DFT results

Ir in Fm-3m, cleavage through a sheet of Cd on Ir sites in the (111) plane, 3.91 Cd per nm² or 1 per 4 primitive cells of the plane, neutral cell, cut between atomic planes 2.22 Å apart
functional: r2SCAN+rVV10 on r2SCAN geometries
remark: the same calculation in r2SCAN missed its lab check
segregation energy per Cd atom from the bulk to the relaxed fracture surface (negative for an embrittler): -1.52 eV
relative change in relaxed work of separation with respect to the pure crystal: -16.1 %